{"compound": "ordered MgSn0.5Ge0.5N2", "space_group": "No. 7", "method": "r2SCAN meta-GGA", "ρ [g/cm^3]": 4.80, "energy relative to competing phases [meV atom⁻¹]": 6, "cohesive energy [eV per atom]": 4.33}